Simulation summary

harmonic transition-state theory on RPBE//rev-vdW-DF2 gives the reaction CH3C(C)NCCHN* → CH3C(C)NC* + HCN* on Al/Co-terminated CoAl(110) precovered with 14.3 Al per nm² (0.91 nm² cell) (remark: an adsorbed state may be short-lived; the barrier may be too high, as the path starts above the reactants' lowest state; the surface itself rearranges; the barrier may be too low, as DFT didn't follow the whole path) a log10(k_f/s⁻¹) at 200 °C of -3.5, a log10(k_f/s⁻¹) at 300 °C of -0.5 and a log10(k_f/s⁻¹) at 400 °C of 1.7.
harmonic transition-state theory on r²SCAN+rVV10//rev-vdW-DF2 predicts that the reaction Rh(EtCp)(chd)* → Rh(cyclo[C(CHCH3)CHCHCHCH])(chd)* + H* on Rh(111) precovered with 1.3 (EtCp) per nm² (1.57 nm² cell, chd: 1,3-cyclohexadiene) (remark: the same calculation in rev-vdW-DF2 missed its lab check on clean surfaces' barriers; the slab's lower magnetic state isn't used; may be too fast, as any rise to the separated fragments isn't counted) has a log10(k_f/s⁻¹) at 200 °C of 10.2, a log10(k_f/s⁻¹) at 300 °C of 10.7 and a log10(k_f/s⁻¹) at 400 °C of 11.0.
harmonic transition-state theory on RPBE//rev-vdW-DF2 predicts that the reaction Al(N(CH3)3)* → Al* + N(CH3)3* on Al-terminated D023-ZrAl3(110) has a log10(k_f/s⁻¹) at 200 °C of 10.2, a log10(k_f/s⁻¹) at 300 °C of 10.7, a log10(k_f/s⁻¹) at 400 °C of 11.1 and a log10(k_rev/s⁻¹) at 300 °C, per site at unit coverages of 9.2.
harmonic transition-state theory on optB88-vdW//rev-vdW-DF2 predicts that SiHCl3* → SiHCl2* + Cl* on Co/Si-terminated CoSi(100) with 2.6 acac per nm² (1.56 nm² cell, acac: acetylacetonate) (remark: the same calculation in rev-vdW-DF2 missed its lab check on clean surfaces' barriers; a lower path may have been missed; DFT didn't follow the whole path) has a log10(k_f/s⁻¹) at 200 °C of -0.1, a log10(k_f/s⁻¹) at 300 °C of 1.9, a log10(k_f/s⁻¹) at 400 °C of 3.3, a log10(k_rev/s⁻¹) at 300 °C, per site at unit coverages of -4.5 and a log10 of the probability of reaction per impinging gas molecule at 300 °C, provided the layer does not block it of -8.4.
harmonic transition-state theory on RPBE//rev-vdW-DF2 gives the reaction SiHI* → SiI* + H* on Co/Si-terminated CoSi2(110) a log10(k_f/s⁻¹) at 200 °C of 13.0, a log10(k_f/s⁻¹) at 300 °C of 13.1, a log10(k_f/s⁻¹) at 400 °C of 13.1 and a log10(k_rev/s⁻¹) at 300 °C, per site at unit coverages of 7.5.
harmonic transition-state theory on rev-vdW-DF2 predicts that RuCl2(CO)3* + Si* → RuCl(CO)3* + SiCl* on Ru(0001) (12.6 Si/nm² precoverage) (1.59 nm² cell) (remark: this method missed its lab check on clean surfaces' barriers; the surface itself rearranges; an adsorbed state may be short-lived; it may split as it lands; the layer has a lower arrangement that the search missed; the barrier may be far too high, as the path may not begin at the reactant's lowest pose; the search may have missed a lower arrangement of the layer; may be too fast, as any rise to the separated fragments isn't counted) has a log10 of the site-normalized forward rate constant in s⁻¹ at unit coverages, 200 °C of 2.9, a log10 of the site-normalized forward rate constant in s⁻¹ at unit coverages, 300 °C of 4.5 and a log10 of the site-normalized forward rate constant in s⁻¹ at unit coverages, 400 °C of 5.7.
harmonic transition-state theory on r²SCAN+rVV10//rev-vdW-DF2 gives the reaction SiHCH3* → SiCH3* + H* on Si/Ti-terminated C54-TiSi2(131) (axes a < b < c) (remark: the same calculation in rev-vdW-DF2 missed its lab check on barriers) a log10(k_f/s⁻¹) at 200 °C of 9.9, a log10(k_f/s⁻¹) at 300 °C of 10.5, a log10(k_f/s⁻¹) at 400 °C of 11.0 and a log10(k_rev/s⁻¹) at 300 °C, per site at unit coverages of 11.0.
harmonic transition-state theory on RPBE//rev-vdW-DF2 gives RuAl(110), Al/Ru-terminated: cyclo[CH2CH2CH2CH2CH]* → cyclo[CH2CH2CH2CHCH]* + H* a log10(k_f/s⁻¹) at 200 °C of 12.8, a log10(k_f/s⁻¹) at 300 °C of 12.9, a log10(k_f/s⁻¹) at 400 °C of 13.0 and a log10(k_rev/s⁻¹) at 300 °C, per site at unit coverages of 8.4.
harmonic transition-state theory on rev-vdW-DF2 gives SiHOC(CF3)(CHC(CF3)(O))(a) → SiOC(CF3)(CHC(CF3)(O))(a) + H(a) on iridium(100) (remark: this method missed its lab check on barriers; the barrier may be far too high, as the top wasn't joined to the reactant; no saddle, as the path falls straight to the products) a log10(k_f/s⁻¹) at 200 °C of 4.3, a log10(k_f/s⁻¹) at 300 °C of 5.8, a log10(k_f/s⁻¹) at 400 °C of 6.9 and a log10(k_rev/s⁻¹) at 300 °C, per site at unit coverages of 2.9.
harmonic transition-state theory on r²SCAN+rVV10//rev-vdW-DF2 gives the reaction MoO2(acac)2* → MoO(acac)2* + O* on Mo(110) precovered with 4.6 NH per nm² (1.75 nm² cell, acac: acetylacetonate) (remark: the same calculation in rev-vdW-DF2 missed its lab check on clean surfaces' barriers; the barrier may be too high, as the path starts above the reactants' lowest state; the layer rearranges into a higher form than its reference, and a lower one may exist; may be too fast, as any rise to the separated fragments isn't counted) a log10(k_f/s⁻¹) at 200 °C of 6.0, a log10(k_f/s⁻¹) at 300 °C of 7.3, a log10(k_f/s⁻¹) at 400 °C of 8.2 and a log10 of the probability of reaction per impinging gas molecule at 300 °C, provided the layer does not block it of 0.0.
harmonic transition-state theory on r²SCAN+rVV10//rev-vdW-DF2 predicts that the reaction AlH(CH3)2* → Al(CH3)2* + H* on Al/Ni-terminated NiAl(110) precovered with 2.4 (Cp) per nm² (1.64 nm² cell) (remark: the same calculation in rev-vdW-DF2 missed its lab check on clean surfaces' barriers; the layer rearranges into a higher form than its reference, and a lower one may exist; the search may have missed a lower arrangement of the layer) has a log10(k_f/s⁻¹) at 200 °C of 12.3, a log10(k_f/s⁻¹) at 300 °C of 12.5, a log10(k_f/s⁻¹) at 400 °C of 12.6 and a log10(k_rev/s⁻¹) at 300 °C, per site at unit coverages of 11.6.
harmonic transition-state theory on rev-vdW-DF2 predicts that the reaction Sc(Me-amd)Cp2* → Sc(Me-amd)(Cp)* + (Cp)* on Al/Sc-terminated Al3Sc(111) precovered with 10.3 Sc per nm² (2.03 nm² cell, Me-amd: N,N'-dimethylacetamidinate) (remark: this method missed its lab check on clean surfaces' barriers; the program warned about an electronic state; an adsorbate's ring lies on the surface, and has nearly left its metal; an adsorbed state may be short-lived; it may split as it lands; the path may rise further; only an estimate, as no saddle converged; may be too fast, as any rise to the separated fragments isn't counted) has a log10(k_f/s⁻¹) at 200 °C of 10.9, a log10(k_f/s⁻¹) at 300 °C of 11.2 and a log10(k_f/s⁻¹) at 400 °C of 11.4.
harmonic transition-state theory on rev-vdW-DF2 predicts that SiH4* + F* → SiH3* + HF* on Si-terminated Mo3Si(110) with a F precoverage of 17.7 per nm² (1.35 nm² cell) (remark: this method missed its lab check on clean surfaces' barriers; the surface itself rearranges; it may split as it lands; the layer rearranges into a higher form than its reference, and a lower one may exist; only an estimate, as no saddle converged) has a log10 of the site-normalized forward rate constant in s⁻¹ at unit coverages, 200 °C of -15.4, a log10 of the site-normalized forward rate constant in s⁻¹ at unit coverages, 300 °C of -10.6 and a log10 of the site-normalized forward rate constant in s⁻¹ at unit coverages, 400 °C of -7.2.
harmonic transition-state theory on optB88-vdW//rev-vdW-DF2 predicts that the reaction Ni(CH3CH(CH3)NCHCHNC(CH3)CH3)* → Ni* + CH3CH(CH3)NCHCHNC(CH3)CH3* on Ni/Si-terminated NiSi(010) (axes b < a < c) (remark: the same calculation in rev-vdW-DF2 missed its lab check on barriers; only an estimate, as no saddle converged) has a log10(k_f/s⁻¹) at 200 °C of 2.6, a log10(k_f/s⁻¹) at 300 °C of 4.5, a log10(k_f/s⁻¹) at 400 °C of 5.8 and a log10(k_rev/s⁻¹) at 300 °C, per site at unit coverages of 3.0.
harmonic transition-state theory on optB88-vdW//rev-vdW-DF2 gives the reaction AlCpCl* → AlCl* + (Cp)* on Al-terminated Ni2Al3(10-11) (remark: the same calculation in rev-vdW-DF2 missed its lab check on barriers; the saddle has no imaginary mode on a rigid slab) a log10(k_f/s⁻¹) at 200 °C of 8.0, a log10(k_f/s⁻¹) at 300 °C of 9.1, a log10(k_f/s⁻¹) at 400 °C of 9.8 and a log10(k_rev/s⁻¹) at 300 °C, per site at unit coverages of 3.0.
harmonic transition-state theory on r²SCAN+rVV10//rev-vdW-DF2 gives the reaction H2* → 2 H* on Al-terminated Al3Ti(110) precovered with 3.6 N(CH3)2 per nm² (1.4 nm² cell) (remark: the same calculation in rev-vdW-DF2 missed its lab check on clean surfaces' barriers; DFT didn't follow the whole path) a log10(k_f/s⁻¹) at 200 °C of 5.5, a log10(k_f/s⁻¹) at 300 °C of 6.4, a log10(k_f/s⁻¹) at 400 °C of 7.0, a log10(k_rev/s⁻¹) at 300 °C, per site at unit coverages of 2.4 and a log10 of the probability of reaction per impinging gas molecule at 300 °C, provided the layer does not block it of -5.6.
harmonic transition-state theory on r²SCAN+rVV10//rev-vdW-DF2 predicts that the reaction TaH(NH2)Cp2* → TaHCp2* + NH2* on N-terminated ε-TaN(10-11) (remark: the same calculation in rev-vdW-DF2 missed its lab check on barriers; an adsorbate's ring lies on the surface, and has nearly left its metal) has a log10(k_f/s⁻¹) at 200 °C of 1.3, a log10(k_f/s⁻¹) at 300 °C of 3.5, a log10(k_f/s⁻¹) at 400 °C of 5.1 and a log10(k_rev/s⁻¹) at 300 °C, per site at unit coverages of -8.8.
harmonic transition-state theory on RPBE//rev-vdW-DF2 predicts that CH3CHCHC* → CH2CHCHC* + H* on Al/Cu-terminated η2-CuAl(001) (axes b < c < a) has a log10(k_f/s⁻¹) at 200 °C of 2.9, a log10(k_f/s⁻¹) at 300 °C of 4.6, a log10(k_f/s⁻¹) at 400 °C of 5.9 and a log10(k_rev/s⁻¹) at 300 °C, per site at unit coverages of 3.9.
harmonic transition-state theory on optB88-vdW//rev-vdW-DF2 gives the reaction Cu(P(CH3)3)(acac)* → Cu(CH3C(O)CHC(CH2)O)(P(CH3)3)* + H* on Al-terminated θ-CuAl2(001) precovered with 5.5 C2H5 per nm² (1.83 nm² cell, acac: acetylacetonate) (remark: the same calculation in rev-vdW-DF2 missed its lab check on clean surfaces' barriers; the surface itself rearranges; an adsorbed state may be short-lived; it may split as it lands; the layer rearranges into a higher form than its reference, and a lower one may exist; may be too fast, as any rise to the separated fragments isn't counted) a log10(k_f/s⁻¹) at 200 °C of -6.7, a log10(k_f/s⁻¹) at 300 °C of -4.0 and a log10(k_f/s⁻¹) at 400 °C of -2.1.
harmonic transition-state theory on r²SCAN+rVV10//rev-vdW-DF2 predicts that the reaction Mo((CH3)3CN)(N(CH3)2)* → Mo(N(CH3)2)* + (CH3)3CN* on Mo/Si-terminated tetragonal MoSi2(110) (remark: the same calculation in rev-vdW-DF2 missed its lab check on barriers; no saddle, and the path may rise further) has a log10(k_f/s⁻¹) at 200 °C of 3.6, a log10(k_f/s⁻¹) at 300 °C of 5.2, a log10(k_f/s⁻¹) at 400 °C of 6.3 and a log10(k_rev/s⁻¹) at 300 °C, per site at unit coverages of 7.0.
harmonic transition-state theory on optB88-vdW//rev-vdW-DF2 predicts that the reaction Hf(NH2)CpCl3* → HfCpCl3* + NH2* on Hf/N-terminated HfN(100) (remark: the same calculation in rev-vdW-DF2 missed its lab check on barriers) has a log10(k_f/s⁻¹) at 200 °C of 1.7, a log10(k_f/s⁻¹) at 300 °C of 3.5, a log10(k_f/s⁻¹) at 400 °C of 4.8 and a log10(k_rev/s⁻¹) at 300 °C, per site at unit coverages of 4.9.
harmonic transition-state theory on rev-vdW-DF2 predicts that the reaction Ti(cyclo[CCHCHCHCHCH])* → Ti* + cyclo[CCHCHCHCHCH]* on Si/Ti-terminated Ti5Si3(0001) (remark: this method missed its lab check on barriers; the program warned about an electronic state; no saddle, and the path may rise further) has a log10(k_f/s⁻¹) at 200 °C of 2.5, a log10(k_f/s⁻¹) at 300 °C of 4.4, a log10(k_f/s⁻¹) at 400 °C of 5.8 and a log10(k_rev/s⁻¹) at 300 °C, per site at unit coverages of 7.7.
harmonic transition-state theory on optB88-vdW//rev-vdW-DF2 gives the surface step Rh(CH2CHCH2)(CO)2(ads) → Rh(CO)2(ads) + CH2CHCH2(ads) on Al/Rh-terminated RhAl(110) with a preadsorbed CH3CH(CH2)CH3 coverage of 2.0 nm⁻² (1.01 nm² cell) (remark: the same calculation in rev-vdW-DF2 missed its lab check on clean surfaces' barriers; the layer rearranges into a higher form than its reference, and a lower one may exist; may be too fast, as any rise to the separated fragments isn't counted) a log10(k_f/s⁻¹) at 200 °C of 8.1, a log10(k_f/s⁻¹) at 300 °C of 9.0, a log10(k_f/s⁻¹) at 400 °C of 9.7 and a log10 of the probability of reaction per impinging gas molecule at 300 °C, provided the layer does not block it of 0.0.
harmonic transition-state theory on RPBE//rev-vdW-DF2 gives the reaction RhCl(CO)2* → RhCl(CO)* + CO* on Si-terminated MnP-type RhSi(011) (axes b < a < c) precovered with 3.8 N(CH3)2 per nm² (1.58 nm² cell) (remark: may be too fast, as any rise to the separated fragments isn't counted) a log10(k_f/s⁻¹) at 200 °C of 2.4, a log10(k_f/s⁻¹) at 300 °C of 4.3, a log10(k_f/s⁻¹) at 400 °C of 5.6 and a log10 of the probability of reaction per impinging gas molecule at 300 °C, provided the layer does not block it of -8.1.